{"compound": "intermetallic Be2Ta", "space_group": "P6/mmm, #191", "method": "GGA-PBEsol", "density of states within about 0.2 eV of the Fermi level [states/eV per atom]": 0.315, "mean Fermi velocity [10⁵ m/s]": 5.495, "Drude plasma energy (mean over directions) [eV]": 4.950, "Drude plasma energy (in the basal plane) [eV]": 3.602, "Drude plasma energy (along c) [eV]": 6.897, "resistivity times mean free path, ρλ (mean over directions) [10⁻¹⁶ Ω m²]": 11.96}
{"compound": "aluminum rhodium hydride (AlRhH6)", "space_group": "R-3m, #166", "method": "GGA-PBEsol", "density of states within about 0.2 eV of the Fermi level [states/eV per atom]": 0.144}
{"compound": "Cd3S2Se", "space_group": "Immm, #71", "system": "at 0.5 GPa", "method": "WC", "density of states within about 0.2 eV of the Fermi level [states/eV per atom]": 0.188}
{"compound": "intermetallic ZnSn2", "space_group": "C2/m, #12", "method": "optB86b-vdW", "density of states within about 0.2 eV of the Fermi level [states/eV per atom]": 0.489, "mean Fermi velocity [10⁵ m/s]": 11.00}
{"compound": "Ti2SnC (titanium tin carbide)", "space_group": "R3m, #160", "system": "on the lattice of Ti2GaC", "method": "LAK", "density of states within about 0.2 eV of the Fermi level [states/eV per atom]": 0.353, "mean Fermi velocity [10⁵ m/s]": 5.545}
{"compound": "nickel copper silicide (Ni3CuSi2)", "space_group": "P6/mmm, #191", "method": "AM05", "density of states within about 0.2 eV of the Fermi level [states/eV per atom]": 0.482}
{"compound": "intermetallic TiCu3", "space_group": "P63/mmc, #194", "method": "r²SCAN", "density of states within about 0.2 eV of the Fermi level [states/eV per atom]": 0.912}
{"compound": "SiSTe", "space_group": "R-3m, #166", "system": "-0.75% biaxial strain in the (0001) plane", "method": "r²SCAN+D3(BJ)", "density of states within about 0.2 eV of the Fermi level [states/eV per atom]": 0.312, "energy relative to the unstrained cell [meV/atom]": 1.508, "mean in-plane stress, positive in tension [GPa]": -1.357}
{"compound": "intermetallic NiAg2", "space_group": "I4/mmm, #139", "method": "AM05", "remark": "doubtful: the average over energy may be far from the value at the Fermi level itself, and can even change the other way", "density of states within about 0.2 eV of the Fermi level [states/eV per atom]": 0.730, "mean Fermi velocity [10⁵ m/s]": 4.183}
{"compound": "In2GeS", "space_group": "R-3m, #166", "method": "DFT-LDA", "density of states within about 0.2 eV of the Fermi level [states/eV per atom]": 0.424, "mean Fermi velocity [10⁵ m/s]": 7.851}
{"compound": "cesium zinc fluoride (Cs2ZnF5)", "space_group": "P4/mmm, #123", "system": "+2% biaxial strain in the (001) plane, other dimensions held", "method": "GGA-PBEsol", "remark": "doubtful: the average over energy may be far from the value at the Fermi level itself, and can even change the other way", "density of states within about 0.2 eV of the Fermi level [states/eV per atom]": 0.880}
{"compound": "intermetallic HfRuFeAl", "space_group": "F-43m, #216", "method": "optB86b-vdW", "density of states within about 0.2 eV of the Fermi level [states/eV per atom]": 1.015, "mean Fermi velocity [10⁵ m/s]": 2.489, "spin polarisation near the Fermi level [%]": -55.00, "largest spin moment on one atom [μB]": 0.676}
{"compound": "intermetallic TiPd3", "space_group": "I4/mmm, #139", "method": "GGA-PBEsol", "density of states within about 0.2 eV of the Fermi level [states/eV per atom]": 0.541, "mean Fermi velocity [10⁵ m/s]": 3.458}
{"compound": "Au5Ag", "space_group": "P-6m2", "method": "r²SCAN+rVV10", "density of states within about 0.2 eV of the Fermi level [states/eV per atom]": 0.275}
{"compound": "intermetallic PdAu2In", "space_group": "I-4m2, #119", "method": "LAK", "density of states within about 0.2 eV of the Fermi level [states/eV per atom]": 0.376, "mean Fermi velocity [10⁵ m/s]": 9.402, "energy relative to the P4/mmm structure [meV/atom]": 2.68}
{"compound": "intermetallic NbRh2", "space_group": "P63/mmc, #194", "method": "HSE", "density of states within about 0.2 eV of the Fermi level [states/eV per atom]": 0.726}
{"compound": "intermetallic Zr2Ti3Al", "space_group": "R-3m, #166", "method": "r²SCAN", "density of states within about 0.2 eV of the Fermi level [states/eV per atom]": 1.641, "Drude plasma energy (mean over directions) [eV]": 2.857, "Drude plasma energy (in the basal plane) [eV]": 2.690, "resistivity times mean free path, ρλ (mean over directions) [10⁻¹⁶ Ω m²]": 13.20, "resistivity times mean free path, ρλ (in the basal plane) [10⁻¹⁶ Ω m²]": 14.59}
{"compound": "calcium indium selenide (CaInSe2)", "space_group": "P4/mmm, #123", "method": "SG4", "density of states within about 0.2 eV of the Fermi level [states/eV per atom]": 0.279, "mean Fermi velocity [10⁵ m/s]": 7.496}
{"compound": "hafnium zinc nitride (Hf2ZnN)", "space_group": "P63/mmc, #194", "system": "at 6 GPa", "method": "r²SCAN", "density of states within about 0.2 eV of the Fermi level [states/eV per atom]": 0.374}
{"compound": "intermetallic Lu2PtAl3", "space_group": "R-3m, #166", "system": "on the lattice of La2PtAl3", "method": "MS2", "density of states within about 0.2 eV of the Fermi level [states/eV per atom]": 0.592}
{"compound": "intermetallic Hf3Ag", "space_group": "P4/mmm, #123", "method": "HSE", "density of states within about 0.2 eV of the Fermi level [states/eV per atom]": 0.548, "shear modulus (Hill average) [GPa]": 56.53, "Young's modulus (Hill average) [GPa]": 144.2, "elastic constant C11 [GPa]": 193.3, "elastic constant C12 [GPa]": 53.37, "elastic constant C13 [GPa]": 79.35}
{"compound": "calcium cadmium germanide (CaCdGe)", "space_group": "P4/nmm, #129", "system": "on the lattice of CaMgGe", "method": "AM05", "density of states within about 0.2 eV of the Fermi level [states/eV per atom]": 0.213}
{"compound": "Ti4BO", "space_group": "P2/m, #10", "method": "GGA-PBEsol", "density of states within about 0.2 eV of the Fermi level [states/eV per atom]": 0.847}
{"compound": "SnSTe", "space_group": "C2/m, #12", "method": "rev-vdW-DF2", "density of states within about 0.2 eV of the Fermi level [states/eV per atom]": 0.208}